- cubic MgO (Fm-3m), Sc–N defect pair (Sc_{Mg}–N_{O}), in its lowest form at each charge: DFT (r2SCAN) (remark: the supercell may bias an open shell's anisotropy; not checked against measurements) slope of the formation energy with tensile biaxial strain in the (001) plane (charge +1, Fermi level at the valence band top, minimum over orientations) -114 meV/%, slope of the formation energy with tensile biaxial strain in the (001) plane (charge +1, Fermi level at the valence band top, maximum over orientations) -100 meV/%, slope of the formation energy with tensile strain under uniaxial stress along [110] (charge +1, Fermi level at the valence band top, minimum over orientations) -82 meV/%, slope of the formation energy with tensile strain under uniaxial stress along [110] (charge +1, Fermi level at the valence band top, maximum over orientations) -13 meV/%
- α-Al2O3, La–Ca defect pair (La_{Al}–Ca_{Al}), in its lowest form at each charge: hybrid DFT (HSE06) (remark: the supercell may bias an open shell's anisotropy; not checked against measurements) slope of the formation energy with tensile biaxial strain in the (001) plane (charge 0) -930 meV/%, slope of the formation energy with tensile strain under uniaxial stress along [100] (charge 0, minimum over orientations) -376 meV/%, slope of the formation energy with tensile strain under uniaxial stress along [100] (charge 0, maximum over orientations) -296 meV/%